First-principles data

According to rev-vdW-DF2, SiH₃SiHSiH₃ on tetragonal WSi₂(112) with Si termination has a minimum Si(ads)-Si(surf) bond distance of 2.35 Å, a Si–H bond distance in the adsorbate of 1.50 Å and a Si–Si bond distance in the adsorbate of 2.35 Å.
According to rev-vdW-DF2//r²SCAN+rVV10, the reaction Ru(tmm)(CO)3 → Ru(tmm)(CO)2* + CO (Ru(tmm)(CO)3 = tricarbonyl(trimethylenemethane)ruthenium) at a full inhibitor layer of trimethoxy(propyl)silane (bound by Si(nPr)(OMe)3 + H* → SiC5H13O2* + CH4O; 1.8 per nm²) on TiN(111), with a full layer of O in the places of the next N, and H on one O in three (1.62 nm² cell) (remark: not checked against measurements) has an adsorbed-product state energy with respect to the isolated reactants of 1.87 eV.
At the r2SCAN level, an added Al atom in a-Si₄O₅N₂ (charge q = +3, E_F − E_VBM = E_g/2, mean of the per-cell minimum-energy sites) (remark: not checked against measurements; a learned potential made the glass) shows a formation energy in the Al-rich limit (bulk Al reference) of 4.51 eV and a solution energy referenced to the isolated Al atom of 0.92 eV.
According to ωB97M-V/SMD//B3LYP-D4, the aqueous reaction H2O + Ti(OH)3(OTiF(OH)2) → TiF(OH)3 + Ti(OH)4 (undissociated molecules at 1 mol/L in pure water, no explicit solvent) (remark: checked against only a few measurements) has a reaction Gibbs energy Δ_rG at 25 °C of 6.9 kJ mol⁻¹ and a Δ_rE (electronic) of 40.6 kJ mol⁻¹.
At the HSE06 level, Pca2₁ Hf₀.₅Zr₀.₅O₂ with 6.25% Ni on cation sites, compensated by vacancies on 3.12% of O sites (no applied stress, one SQS realization with cell contents Hf₁₅Zr₁₅Ni₂O₆₂) (remark: not checked against measurements) shows an a of 5.234 Å, a b-axis lattice parameter of 5.047 Å and a c-axis length of 5.084 Å.
At the RPBE//rev-vdW-DF2 level, the dissociation of adsorbed CH₃N into adsorbed CH₂N and H on the Co/Si-terminated CoSi(100) surface (remark: not checked against measurements) shows a reaction energy for separately adsorbed reactants and products of 0.49 eV.
According to rev-vdW-DF2, an ordered monolayer of the phosphonic acid C18H39O3P (R-PO(OH)2 → RPO3* + H2, R = octadecyl) on bare Mo(110) (remark: this kind of calculation missed its lab check) has a surface density that minimises the energy per adsorbed molecule (3.58, 4.09 and 4.77 compared) of 3.58 molecules/nm².
According to HSE06-D3(BJ)//r²SCAN+rVV10, the reaction Hf* + 4 F* + 4 CH3OH(g) → Hf vacancy + Hf(OCH3)4(g) + 4 HF(g) at a top Hf atom (originally bonded to 6 F) on HfF4(100) (1.52 nm² cell) (remark: r2SCAN+rVV10 missed its lab check on which materials etch) has an overall reaction energy per removed atom of 4.93 eV.
According to transition-state theory on optB88-vdW//r²SCAN+rVV10, the reaction Ru(chd)(CO)3 → C9H7O3Ru* + H* (by C-H scission; Ru(chd)(CO)3 = tricarbonyl(1,3-cyclohexadiene)ruthenium) at a full inhibitor layer of acetic acid (bound by AcOH → C2H3O2* + ½ H2; 7.6 per nm²), less one molecule per cell, on bare Ru(0001) slab (surface cell area 1.57 nm², p = 10 Pa) (remark: not checked against measurements; with estimated vibrations) has an Arrhenius E_a of the reaction from the adsorbed state at 250 °C of 1.73 eV, a log k (base 10, k in s⁻¹) for the surface reaction from the adsorbed state at 250 °C of -6.4 and a lg of the reactive collision probability at the surface at 250 °C of -19.5.
According to rev-vdW-DF2, AlBr₂Cl adspecies on the Al termination of Al₃Ta(110) (remark: this method missed its lab check on binding energies) has a harmonic-oscillator adsorption free energy at 10 Pa, 200 °C of -1.07 eV, a harmonic-oscillator adsorption free energy at 10 Pa, 300 °C of -0.80 eV and a harmonic-oscillator adsorption free energy at 10 Pa, 400 °C of -0.54 eV.
At the r2SCAN level, an H atom (of a hydroxyl; nearest O at 0.985 and 1.74 Å; its O has Ga at 1.90 Å (which has 4 O), In at 2.29 Å (5 O)) at interstitial H (charge +1; as a hydroxyl; nearest metals Ga at 2.4 Å, Zn at 2.5 Å, In at 2.7 Å, Ga at 2.8 Å and In at 3.1 Å) in amorphous InGaZnO4 (remark: such values missed their lab check, which had only other elements; a learned potential made the glass) shows a C_Q (e²qQ/h) of ²H of 0.231 MHz and an asymmetry parameter η of the electric field gradient tensor of 0.10.
At the ωB97M-V//ωB97X-D3(BJ) level, the gas-phase ion-pair formation e⁻ + InMe(iPr) → InMe⁻ + iPr⁺ + e⁻ (remark: not checked against measurements) shows a 0 K thermochemical threshold energy of 7.84 eV.